DFT results

Formula; Space group; System; Functional; Remark; Result
gallium(III) arsenide; -; V_As-Te_As, spin-polarized, total moment 1 μB at charge state +1 and 0 μB at charge state 0; DD-r2SCAN; "one charge is never the lowest (negative U); from an extrapolated curve; such values missed their lab check"; lattice relaxation energy in charge state +1, starting from the relaxed structure of charge state 0 0.45 eV
silicon; -; Cᵢ-Sb_Si, spin-polarized, total moment 1 μB at charge state 0 and 0 μB at charge state -1; HSE06; such values missed their lab check; "lattice relaxation energy in charge state 0, starting from the relaxed structure of charge state -1 0.19 eV; Huang–Rhys factor on the q = 0 potential energy surface, starting from the q = -1 structure 16; ħω_eff, charge state q = 0, along the 0/-1 configuration coordinate 12 meV; lattice relaxation energy in charge state -1, starting from the relaxed structure of charge state 0 0.18 eV; Huang–Rhys factor on the q = -1 potential energy surface, starting from the q = 0 structure 12; ħω_eff, charge state q = -1, along the 0/-1 configuration coordinate 15 meV"
α-Al2O3; R-3c; W on Al's site, net spin 3 μB at charge 0 and 2 μB at charge -1; HSE06; "a lower electronic state was found; a lower state was found; such values missed their lab check"; "lattice relaxation energy in charge state 0, starting from the relaxed structure of charge state -1 1.46 eV; Huang–Rhys factor on the q = 0 potential energy surface, starting from the q = -1 structure 29; ħω_eff, charge state q = 0, along the 0/-1 configuration coordinate 42 meV; lattice relaxation energy in charge state -1, starting from the relaxed structure of charge state 0 1.19 eV; Huang–Rhys factor on the q = -1 potential energy surface, starting from the q = 0 structure 24; ħω_eff, charge state q = -1, along the 0/-1 configuration coordinate 39 meV"
3C-SiC; F-43m; Be on Si's site, net spin 1 μB at charge -1 and 0 μB at charge -2; DD-r2SCAN; such values missed their lab check; "lattice relaxation energy in charge state -1, starting from the relaxed structure of charge state -2 0.58 eV; Huang–Rhys factor on the q = -1 potential energy surface, starting from the q = -2 structure 9.8; ħω_eff, charge state q = -1, along the -1/-2 configuration coordinate 55 meV; lattice relaxation energy in charge state -2, starting from the relaxed structure of charge state -1 0.79 eV; Huang–Rhys factor on the q = -2 potential energy surface, starting from the q = -1 structure 10; ħω_eff, charge state q = -2, along the -1/-2 configuration coordinate 74 meV"
monoclinic hafnia; P2₁/c, monoclinic; Cuᵢ-Sc_Hf, spin-polarized, total moment 1 μB at charge state +1 and 0 μB at charge state 0; HISS; such values missed their lab check; "lattice relaxation energy in charge state +1, starting from the relaxed structure of charge state 0 1.81 eV; Huang–Rhys factor on the q = +1 potential energy surface, starting from the q = 0 structure 67; ħω_eff, charge state q = +1, along the +1/0 configuration coordinate 24 meV; lattice relaxation energy in charge state 0, starting from the relaxed structure of charge state +1 1.51 eV; Huang–Rhys factor on the q = 0 potential energy surface, starting from the q = +1 structure 64; ħω_eff, charge state q = 0, along the +1/0 configuration coordinate 20 meV"
monoclinic zirconium dioxide; -; point defect Y_Zr, net spin moment: 2 μB for charge +1, 1 μB for charge 0, metastable defect configuration for charge 0; HSE06; "the same atoms are lower as another defect; from an extrapolated curve; such values missed their lab check"; "lattice relaxation energy in charge state +1, starting from the relaxed structure of charge state 0 1.09 eV; Huang–Rhys factor on the q = +1 potential energy surface, starting from the q = 0 structure 30"
HZO; Pc, monoclinic; point defect Oᵢ, net spin moment: 0 μB for charge +2, 1 μB for charge +1, metastable defect configuration for charge +1; DD-r2SCAN; "one charge is never the lowest (negative U); from an extrapolated curve; such values missed their lab check"; "lattice relaxation energy in charge state +2, starting from the relaxed structure of charge state +1 2.73 eV; Huang–Rhys factor on the q = +2 potential energy surface, starting from the q = +1 structure 38"
zinc-blende InP; F-43m; Rh on In's site, net spin 1 μB at charge +1 and 2 μB at charge 0; r2SCAN; "the spin is unsure; such values missed their lab check"; "lattice relaxation energy in charge state +1, starting from the relaxed structure of charge state 0 0.13 eV; Huang–Rhys factor on the q = +1 potential energy surface, starting from the q = 0 structure 9.0; ħω_eff, charge state q = +1, along the +1/0 configuration coordinate 13 meV; lattice relaxation energy in charge state 0, starting from the relaxed structure of charge state +1 0.14 eV; Huang–Rhys factor on the q = 0 potential energy surface, starting from the q = +1 structure 9.3; ħω_eff, charge state q = 0, along the +1/0 configuration coordinate 14 meV"